First-principles data

* CaBi2O4 [C2/m]: HSE calculated least direct gap 3.92 eV
* K4ZnAs2 [R-3m]: HSE calculated band gap 1.38 eV
* Cr2V2C3 [Cmcm]: r²SCAN shear modulus 145 GPa, Young's modulus 364 GPa
* Al15InCu16Se16S16 [C2]: r2SCANh calculated band gap with spin-orbit coupling 2.41 eV, density 4.28 g/cm³, energy above competing phases 15 meV/atom
* (10-11) Bi2Mg2Ca surface [P-3m1]: band alignment in G0W0 (on r2SCAN's bands) ionisation energy by G0W0 4.39 eV, electron affinity by G0W0 at the most stable face 2.91 eV
* (100) L12-ordered AgCu3 surface: RPBE surface energy 0.99 J/m2
* (001) Ag6CaSi2 surface [P4/mmm]: RPA, on RPBE's structures adsorption energy of CO in the RPA -0.21 eV
* (110) InSb2Se surface [P4/mmm]: GGA-PBEsol work function 4.29 eV